Simulation summary

Crystal & Space group & Method & Result \\
\hline
Ca2Cl2Te & P-3m1 & hybrid DFT (HSE06) & computed minimum direct band gap 4.10 eV \\
Cs2ICl & Fm-3m & r2SCAN+rVV10 & net spin moment 0.00 μ_B/atom \\
Co2RuSb3Zr3 & I-4m2 & DFT (r2SCAN) & formation energy -0.71 eV/atom \\
Li3Ba4PdP2 & R3m & DFT (r2SCAN) & cell volume per atom 30.8 Å³/atom \\